formula & space group & system & functional & remark & energy of substitution [eV] \\
\hline
Ag2CuPTe4 & I-4 & Cd substituting for Ag (site 2 of 2), 1 in 8 & DFT (r2SCAN) & - & -0.34 \\
ordered Sn$_{0.3}$Ge$_{0.6}$Si$_{0.1}$ & Cm, no. 8 & C substituting for Ge (site 2 of 6), 1 out of 18 & TPSS & doubtful: it includes the strain energy of another functional's geometry & 2.20 \\
potassium hexafluorobromate & R$\bar{3}$m, no. 166 & Na substituting for K, 1 out of 8 & r²SCAN+D3(BJ) & - & 0.88 \\
SrAuSi & P$\bar{6}$m2, no. 187 & Cd substituting for Au, 1 out of 8 & rev-vdW-DF2 & doubtful: it includes the strain energy of another functional's geometry & 1.04 \\